Simulation summary

Within DFT-r2SCAN, LaY5As3P3 [Cm] is found to have a ΔEf of -1.84 eV per atom.